Computed values

In₂AlN₂As (Imm2), (1 0 0) surface plane, 3.7 Å film by rev-vdW-DF2 => conduction band minimum below the vacuum level 3.67 eV
ZrPt₄S₅Se₅ (Cm), isolated sheet, 2 layers by HISS+SOC (remark: doubtful) => conduction band minimum below the vacuum level 4.79 eV